Calculated properties

At the DFT-PBEsol level, In2AsBr3 (P4/mmm, No. 123) shows an electronic DOS in a window of about ±0.4 eV centered on the Fermi energy of 0.469 states/eV per atom.